Simulation summary

| Formula | Space group | Functional | Mean Au-site bond distance (CN = 10) [angstrom] |
|---|---|---|---|
| Al5AuCu4 | C2/m, #12 | DFT-PBE | 2.678 |
| AuPtSi2 | P21/m, #11 | DFT-PBE | 2.923 |